Simulation summary

When Sn<sub>4</sub>Ir<sub>3</sub>RhLa<sub>2</sub> (P-4m2) is calculated with DFT (r2SCAN), the stiffness matrix element C<sub>11</sub> is 177 GPa, the stiffness matrix element C<sub>12</sub> is 98.0 GPa, the stiffness matrix element C<sub>13</sub> is 115 GPa, the stiffness matrix element C<sub>33</sub> is 189 GPa, the stiffness matrix element C<sub>44</sub> is 34.9 GPa and the stiffness matrix element C<sub>66</sub> is 38.6 GPa. We ran r2SCAN+rVV10 on NaMn(SCN)3·3H2O (P-3) and found that its stiffness matrix element C<sub>11</sub> is 38.9 GPa, its stiffness matrix element C<sub>12</sub> is 20.3 GPa, its stiffness matrix element C<sub>13</sub> is 11.1 GPa, its stiffness matrix element C<sub>33</sub> is 24.8 GPa, its stiffness matrix element C<sub>44</sub> is 8.5 GPa and its stiffness matrix element C<sub>14</sub> is 3.6 GPa. When AlZn<sub>3</sub>Sr<sub>2</sub> (Cm) is calculated with DFT (r2SCAN), the stiffness matrix element C<sub>46</sub> is 6.0 GPa. When ordered In<sub>0.5</sub>Ga<sub>0.5</sub>F<sub>2</sub> (Cmcm) is calculated with DFT (r2SCAN) (remark: elastically unstable), the stiffness matrix element C<sub>11</sub> is 139 GPa, the stiffness matrix element C<sub>12</sub> is 21.8 GPa, the stiffness matrix element C<sub>13</sub> is 22.6 GPa, the stiffness matrix element C<sub>22</sub> is 41.9 GPa, the stiffness matrix element C<sub>23</sub> is 38.8 GPa and the stiffness matrix element C<sub>33</sub> is 120 GPa. When Ba2BiCu2S5 (C2/m) is calculated with DFT (r2SCAN), the stiffness matrix element C<sub>11</sub> is 79.2 GPa, the stiffness matrix element C<sub>12</sub> is 46.3 GPa, the stiffness matrix element C<sub>13</sub> is 42.2 GPa, the stiffness matrix element C<sub>22</sub> is 110 GPa, the stiffness matrix element C<sub>23</sub> is 29.2 GPa and the stiffness matrix element C<sub>33</sub> is 79.1 GPa. When Pb<sub>3</sub>Na<sub>2</sub>Br<sub>8</sub> (C2/m) is calculated with r2SCAN+rVV10, the stiffness matrix element C<sub>11</sub> is 24.3 GPa, the stiffness matrix element C<sub>12</sub> is 13.6 GPa, the stiffness matrix element C<sub>13</sub> is 16.3 GPa, the stiffness matrix element C<sub>22</sub> is 27.9 GPa, the stiffness matrix element C<sub>23</sub> is 16.8 GPa and the stiffness matrix element C<sub>33</sub> is 29.3 GPa. When HfFeNiAl (F-43m) is calculated with DFT (r2SCAN), the stiffness matrix element C<sub>11</sub> is 254 GPa, the stiffness matrix element C<sub>12</sub> is 108 GPa and the stiffness matrix element C<sub>44</sub> is 95.9 GPa. We ran DFT (r2SCAN) on Zn<sub>4</sub>Pt<sub>2</sub>Ca<sub>3</sub> (C2/m) and found that its stiffness matrix element C<sub>44</sub> is 26.9 GPa, its stiffness matrix element C<sub>55</sub> is 18.1 GPa, its stiffness matrix element C<sub>66</sub> is 27.1 GPa, its stiffness matrix element C<sub>15</sub> is -1.1 GPa, its stiffness matrix element C<sub>25</sub> is -13.3 GPa and its stiffness matrix element C<sub>35</sub> is -3.4 GPa. When In<sub>2</sub>ScLa (P4/mmm) is calculated with DFT (r2SCAN), the stiffness matrix element C<sub>11</sub> is 65.4 GPa, the stiffness matrix element C<sub>12</sub> is 56.3 GPa, the stiffness matrix element C<sub>13</sub> is 49.0 GPa, the stiffness matrix element C<sub>33</sub> is 88.6 GPa, the stiffness matrix element C<sub>44</sub> is 50.3 GPa and the stiffness matrix element C<sub>66</sub> is 46.0 GPa. When C4H9N9O5 (P-1) is calculated with r2SCAN+rVV10, the stiffness matrix element C<sub>11</sub> is 20.8 GPa, the stiffness matrix element C<sub>12</sub> is 14.3 GPa, the stiffness matrix element C<sub>13</sub> is 13.2 GPa, the stiffness matrix element C<sub>22</sub> is 58.7 GPa, the stiffness matrix element C<sub>23</sub> is 28.4 GPa and the stiffness matrix element C<sub>33</sub> is 90.6 GPa. When hexagonal tripotassium bismuthide (P6<sub>3</sub>/mmc) is calculated with r2SCAN+rVV10, the stiffness matrix element C<sub>11</sub> is 25.4 GPa, the stiffness matrix element C<sub>12</sub> is 10.4 GPa, the stiffness matrix element C<sub>13</sub> is 3.4 GPa, the stiffness matrix element C<sub>33</sub> is 27.8 GPa and the stiffness matrix element C<sub>44</sub> is 4.8 GPa. When C<sub>12</sub>H<sub>9</sub>ClFNO<sub>3</sub> (P-1) is calculated with r2SCAN+rVV10, the stiffness matrix element C<sub>44</sub> is 5.0 GPa, the stiffness matrix element C<sub>55</sub> is 3.4 GPa, the stiffness matrix element C<sub>66</sub> is 9.4 GPa, the stiffness matrix element C<sub>14</sub> is -0.8 GPa, the stiffness matrix element C<sub>15</sub> is 1.0 GPa and the stiffness matrix element C<sub>16</sub> is -1.3 GPa. When Cu<sub>4</sub>ErBa<sub>2</sub>O<sub>8</sub> (Cmmm) is calculated with DFT (r2SCAN), the stiffness matrix element C<sub>44</sub> is 18.1 GPa, the stiffness matrix element C<sub>55</sub> is 85.4 GPa and the stiffness matrix element C<sub>66</sub> is 58.8 GPa. We ran DFT (r2SCAN) on Ni<sub>3</sub>ZrSc<sub>2</sub> (Cmmm) and found that its stiffness matrix element C<sub>44</sub> is 44.9 GPa, its stiffness matrix element C<sub>55</sub> is 47.5 GPa and its stiffness matrix element C<sub>66</sub> is 47.8 GPa. We ran r2SCAN+rVV10 on CH<sub>3</sub>Cl<sub>3</sub>Te (P2<sub>1</sub>/c) and found that its stiffness matrix element C<sub>46</sub> is -1.8 GPa. We ran r2SCAN+rVV10 on CuCsS<sub>4</sub> (P2<sub>1</sub>2<sub>1</sub>2<sub>1</sub>) and found that its stiffness matrix element C<sub>44</sub> is 5.7 GPa, its stiffness matrix element C<sub>55</sub> is 11.2 GPa and its stiffness matrix element C<sub>66</sub> is 11.7 GPa.